a tetragonal Zn3P2(001)/tetragonal La2O2Te(102) stack, coincidence cell 2 was studied in r2SCAN+rVV10 with HSE06 band edges, where its VBO (film − the substrate) equals 1.22 eV and its CBO (film − the substrate) equals -0.230 eV.
a hexagonal AlN(11-20)/β-NaN3(01-12) stack was studied in r2SCAN+rVV10 with HSE06 band edges, where its VBO (film − the substrate) equals 1.49 eV and its CBO (film − the substrate) equals 1.90 eV.
P-3m1 Ba5Nb4O15(0001) on P-3m1 TiS2(0001) was studied in r2SCAN+rVV10 with HSE06 band edges, where its VBO (film − the substrate) equals -0.646 eV and its CBO (film − the substrate) equals 2.84 eV.
Within r2SCAN+rVV10 with HSE06 band edges, P-3m1 Hf2N2S(0001) on I41/amd YVO4(100) is found to have a VBO (film − the substrate) of 3.11 eV and a CBO (film − the substrate) of 0.406 eV.
a cubic ZnSe(110)/triclinic Nb2Se9(010) stack was studied in r2SCAN+rVV10 with HSE06 band edges, where its VBO (film − the substrate) equals -0.163 eV and its CBO (film − the substrate) equals 0.690 eV.
Within r2SCAN+rVV10 with HSE06 band edges, R-3m Ba2PCl(10-14) on P4/nmm BaHBr(001) is found to have a VBO (film − the substrate) of 1.75 eV and a CBO (film − the substrate) of -0.517 eV.
Within r2SCAN+rVV10 with HSE06 band edges, a trigonal Nd2O2S(0001)/cubic GaAs(111)B stack (remark: 4f levels left out) is found to have a VBO (film − the substrate) of -1.51 eV and a CBO (film − the substrate) of 1.07 eV.
a cubic LiBr(110)/tetragonal CuGaS2(110) stack was studied in r2SCAN+rVV10 with HSE06 band edges, where its VBO (film − the substrate) equals -2.14 eV and its CBO (film − the substrate) equals 1.81 eV.